DFT results

| Compound | Space group | Method | Shortest In–X distance (X in the first shell) [Å] | Distance from In to its farthest first-shell neighbor [Å] |
|---|---|---|---|---|
| AlGa<sub>4</sub>In<sub>3</sub>P<sub>8</sub> | #6 | DFT-r2SCAN | 2.492 | 2.558 |
| hexaindium heptasulfide | #11 | DFT-r2SCAN | 2.532 | 3.096 |
| Ni3In2Te2 | C2/m | DFT-r2SCAN | 2.662 | 2.683 |